Calculated properties

Calculations on the elementary step CH2CH2OH* + * → CH2CHOH* + H* on Ir(111) with optB88-vdW//rev-vdW-DF2 (remark: not checked against measurements) yield a reaction energy with each species adsorbed separately of -0.15 eV. Calculations on the gas-phase dissociation Ta(NtBu)(NEt2)3⁺ → Ta(NEt2)3⁺ + NtBu with ωB97M-V//ωB97X-D3(BJ) (remark: not checked against measurements) yield an energy change on dissociation at 0 K of 4.02 eV. Calculations on interstitial Ta in zinc-blende CdS [F-43m] with DD-RSH-CAM (remark: a lower state may be missing; this method missed its lab check on levels) yield a ZPL for capture of a valence-band hole (initial charge state +3) of 1.34 eV, a reorganization energy for hole capture by the q = +3 defect of 0.70 eV, a mean phonon energy ħω for hole capture at q = +3 of 38 meV, a lower bound on the electron–phonon coupling strength (Huang–Rhys S) for hole capture at defect charge +3 of 18.4, a classical barrier for nonradiative hole capture in charge state +3 of 0.15 eV and an emission maximum assuming radiative hole capture by a center of charge +3 of 0.64 eV. With HSE06 on r2SCAN+rVV10 geometries, we obtain for monoclinic P21/c HfO2 with 3.12% cation-site Pb doping and 1.56% of O sites vacant for charge compensation (stress-free, one quasi-random Hf31PbO63 cell) (remark: not checked against measurements) an energy of the highest filled state with respect to the polar Pca2_1 phase's, with the anions as the alignment reference of 0.08 eV and a CBO with respect to the polar Pca21 phase, aligned at the anions of -0.09 eV. With HISS, we obtain for H_O in a-InGaO (In:Ga = 1:2) (Fermi level at the conduction band minimum, against ½O2 and ½H2) (remark: a learned potential made the glass; not checked against measurements) a std. dev. of formation energy over sites, q = +1 of 0.39 eV. Calculations on the gas-phase dissociative electron attachment e⁻ + GeFCl3 → GeCl3 + F⁻ with CCSD(T)//ωB97X-D3(BJ) (remark: not checked against measurements) yield a thermodynamic energy threshold E_thr at 0 K of 1.87 eV. Calculations on a-InGaZnO (In:Ga:Zn = 2:3:1) with one O atom replaced by N (at an O site originally bonded to Ga at 1.83 Å, In at 2.01 Å, In at 2.33 Å) with HISS (remark: a learned potential made the glass; not checked against measurements, and a related check on crystals missed; a single hole may be bound too weakly; one site in one model) yield an E_CBM - E(1+/0) of 1.87 eV, an E_CBM - E(0/1−) of 1.19 eV, an E(1+/0) - E_VBM of 1.91 eV and an E(0/1−) - E_VBM of 2.59 eV. With r2SCAN ΔSCF on r2SCAN+rVV10 geometries, we obtain for a C atom (in C5MoO5; bonded to O and Mo; one of 3 alike) of reacted Mo(CO)6 (split into C5MoO5 (on Mo and O) and CO (on Mo)) on Mo(110), with half a layer of O in threefold hollows (2×1) (coverage 0.89 per nm²) (remark: not checked against measurements; other products may be lower) a C 1s core-level shift (work function of the adsorbate-free surface added) with respect to C bound to O and Mo in gaseous molybdenum hexacarbonyl of -2.32 eV, an initial-state part of the C 1s shift (relative to C bonded to O and Mo in gaseous hexacarbonylmolybdenum, after adding the adsorbate-free surface's work function) of 0.41 eV and a final-state (screening) part of the C 1s shift (relative to C bonded to O and Mo in gaseous hexacarbonylmolybdenum, after adding the adsorbate-free surface's work function) of -2.73 eV.